DFT results

## NbO6Sr2Zr in No. 123, at 12 gigapascals
PBEsol results
length of lattice vector a: 5.643 angstrom
unit-cell parameter c: 3.991 angstrom
D_calc: 5.950 g/cm^3
average distance from each atom to its closest neighbor: 2.143 angstrom
average distance from the Zr site to its 6 nearest neighbors: 2.019 angstrom

## FeMn3Ni12 in No. 123, +4.5% equibiaxial strain in (001)
MEAM (force field) results
total energy per atom referenced to zero strain: 28.20 meV per atom
average of the two in-plane principal stresses (tension taken as positive): 8.429 GPa